With r2SCAN, we obtain for an O atom (bonded to 2 In, 1 Ga and 1 Zn; 3.87 Å from the defect) at interstitial H (charge -1; as H on metal; nearest metals In at 1.9 Å, In at 2.0 Å, In at 3.6 Å, In at 3.7 Å and In at 3.7 Å) in amorphous InGaZnO4 of low density (5.53 g/cm³) (remark: such values missed their lab check; a learned potential made the glass; usually not the lowest form at this charge) a ¹⁷O QCC (C_Q) of -2.50 MHz and an asymmetry ηQ of the quadrupole coupling tensor of 0.45.